DFT results

## triclinic Zr6CuO in P-1, no. 2
r2SCAN results
absorptive part of the interband relative permittivity at 3 eV: 15
absorptive part of the interband relative permittivity at 5 eV: 7.9

## tetragonal Ru2CrAl in P4/mmm, no. 123
r2SCAN results
absorptive part of the interband relative permittivity at 0.5 eV: 52
absorptive part of the interband relative permittivity at 0.75 eV: 31
absorptive part of the interband relative permittivity at 1 eV: 24
absorptive part of the interband relative permittivity at 1.25 eV: 27
absorptive part of the interband relative permittivity at 1.5 eV: 29
absorptive part of the interband relative permittivity at 2 eV: 44

## HfNbSi2 in Pmc21
r2SCAN results
absorptive part of the interband relative permittivity at 3 eV: 14
absorptive part of the interband relative permittivity at 5 eV: 12

## orthorhombic CaNiGe2 in Cmcm, no. 63
r2SCAN results
absorptive part of the interband relative permittivity at 0.5 eV: 41
absorptive part of the interband relative permittivity at 0.75 eV: 32
absorptive part of the interband relative permittivity at 1 eV: 23
absorptive part of the interband relative permittivity at 1.25 eV: 15
absorptive part of the interband relative permittivity at 1.5 eV: 12
absorptive part of the interband relative permittivity at 2 eV: 11